DFT results

According to WC, the (100) La₅AuSn₂ surface in Pbam (12.1 Å film) has a workfunction of 1.6 eV.